{"formula": "stannite-type copper magnesium tin sulfide", "xc": "r2SCAN+rVV10", "volume [Å³ per atom]": 20}
{"formula": "chalcopyrite CuAlS2", "sg": "I-42d", "case": "(110) surface", "xc": "DFT (r2SCAN)", "surface energy [J/m²]": 0.6}
{"formula": "RbScO2", "sg": "P63/mmc", "xc": "DFT (r2SCAN)", "highest vibration at Γ, without the longitudinal shift [cm⁻¹]": 601, "strongest Raman line between 120 and 400 cm⁻¹ [cm⁻¹]": 365, "scattering efficiency of the strongest Raman line between 120 and 400 cm⁻¹ [10⁻⁹ per cm and steradian]": 90.8, "share of the strongest Raman line between 120 and 400 cm⁻¹ in the spectrum's area [%]": 72, "scattering efficiency of all the Raman lines between 120 and 400 cm⁻¹, longitudinal ones aside [10⁻⁹ per cm and steradian]": 100.2}
{"formula": "Fe8Al2Si", "sg": "C2/m", "xc": "DFT (r2SCAN)", "density [g/cm³]": 6.66, "energy above competing phases [meV/atom]": 41, "cohesive energy [eV/atom]": 4.64, "states at Fermi level [per eV per atom]": 0.58}
{"formula": "Cs2Mg2Te3", "sg": "C2/m", "case": "gap: HSE06, wavelength: 589, thickness: 500", "xc": "r2SCAN with spin-orbit coupling, by independent particles and with the shift to HSE06's gap, at 589 nm", "refractive index at 589 nm, if that lies below the direct gap with spin-orbit coupling": 2.29, "birefringence at 589 nm, if that lies below the direct gap with spin-orbit coupling": 0.028}
{"formula": "Al2CS", "sg": "I-42d", "xc": "Boltzmann equation in r2SCAN", "share of the lattice thermal conductivity that is tunnelling between modes at 300 K by the Boltzmann equation in r2SCAN [%]": 0.40, "ratio of the best direction's lattice thermal conductivity to the worst's at 300 K by the Boltzmann equation in r2SCAN": 1.12, "lattice thermal conductivity in its worst direction at 300 K by the Boltzmann equation in r2SCAN [W/(m K)]": 62.12, "mean width of the phonons, as a share of their frequency, at 300 K by the Boltzmann equation in r2SCAN [%]": 0.29, "mean lattice thermal conductivity at 300 K by the Boltzmann equation in r2SCAN [W/(m K)]": 64.55, "mean lattice thermal conductivity in r2SCAN at 300 K in grains of 20 nm [W/(m K)]": 11.7}
{"formula": "Ba2Ni2I", "sg": "R-3m", "xc": "DFT (r2SCAN)", "energy of formation [eV per atom]": -0.6}
{"formula": "ordered Mg0.75Hg0.25Se", "sg": "P-43m", "xc": "DD-RSH-CAM with spin-orbit coupling", "calculated band gap [eV]": 2.9}
{"formula": "Ca5Ge2N6", "sg": "C2/c", "case": "(110) surface plane", "xc": "DFT (r2SCAN)", "surface energy [J/m²]": 1.1}
{"formula": "Ti2Pd2Au", "sg": "Cmcm", "xc": "DFT (r2SCAN)", "remark": "the magnetic order is undecided", "net moment [μB per atom]": 0.0}
{"formula": "KCdAuSe2", "sg": "Cmme", "case": "(221) surface plane", "xc": "r2SCAN+rVV10", "surface energy [J/m²]": 0.4}
{"formula": "Ge3Te4", "sg": "R-3m", "xc": "HSE06+D3", "volume [Å³ per atom]": 25}
{"formula": "Na2CdSnS4", "sg": "I-4", "case": "(100) surface plane", "xc": "r2SCAN+rVV10", "surface energy [J/m²]": 0.5}
{"formula": "tantalum diantimonide", "sg": "C2/m", "xc": "DFT (r2SCAN)", "ratio of the second-greatest to the greatest of the three principal plasma energies": 0.99, "share of sunlight that a flat surface absorbs [%]": 51, "transmittance of daylight through a film 10 nm thick [%]": 20, "plasmonic quality −ε1/ε2 at 633 nm": 0.00, "reflectance at 633 nm [%]": 49, "contrast of the reflectance between polarisations at 633 nm [points]": 8}
{"formula": "Y2AsS", "sg": "R-3m", "xc": "DFT (r2SCAN)", "resistivity at 300 K of a square wire 8 nm wide in r2SCAN, with any correction for spin-orbit coupling [μΩ cm]": 38.5, "Drude lifetime of the electrons at 300 K [fs]": 11.1, "phonon-limited resistivity at 77 K by Ziman's formula in r2SCAN, with any correction for spin-orbit coupling [μΩ cm]": 2.47, "plasma energy in r2SCAN [eV]": 5.00, "rise of the phonon-limited resistivity with temperature at 300 K in r2SCAN, with any correction for spin-orbit coupling [% per K]": 0.368, "ratio of the highest to the lowest resistivity by direction in r2SCAN, with any correction for spin-orbit coupling": 1.16}
{"formula": "AgIn5S8", "sg": "F-43m", "xc": "TASK", "calculated excess of the least direct gap over the band gap in TASK [eV]": 0.03}